The (101) surface of Mn3B2 (P4/mbm) (3.8 Å film) was studied in PET-OMat-S (machine-learned potential), where its surface energy equals 3.17 J/m².
a (110)-oriented orthorhombic LiBi3O4At2 surface (Amm2) (5.9 Å thick film) was studied in HSE06, where its surface energy equals 0.41 J/m².
The (110) surface of IrInO4 (I41md) (9.3 Å film) was studied in GGA-PBEsol, where its surface energy equals 1.22 J/m².
a (11-20)-oriented rhombohedral SrMgZn2 surface (R-3m) (4.6 Å thick film) was studied in r²SCAN (remark: doubtful: it includes the strain energy of another functional's geometry), where its surface energy equals 0.74 J/m².
a (10-10)-oriented rhombohedral MgY4Zn2Al surface (R-3m) (7.3 Å thick film) was studied in GGA-PBEsol, where its surface energy equals 1.26 J/m².
Within r2SCAN+rVV10, a (100)-oriented tetragonal SrIr2In2 surface (P4/nmm) (9.0 Å thick film) (remark: doubtful: it includes the strain energy of another functional's geometry) is found to have a surface energy of 1.14 J/m².
a (11-20)-oriented rhombohedral Zr6AlN surface (R-3) (12.6 Å thick film) was studied in GGA-PBEsol, where its surface energy equals 1.91 J/m².
Within GGA-PBEsol, a (100)-oriented monoclinic V3Co7 surface (C2/m) (6.2 Å thick film) (remark: doubtful) is found to have a surface energy of 2.99 J/m².